Computed values

PW91 predicts that monoclinic SnSi2S6 in C2, No. 5 has a conduction-band effective mass of 0.49 m₀. r2SCAN predicts that tetragonal Pb2CrMoO8 in I-4m2, No. 119 (lattice fixed to that of Ca2CrMoO8) (remark: doubtful) has an orientationally averaged effective hole mass (harmonic average) of 0.363 m₀.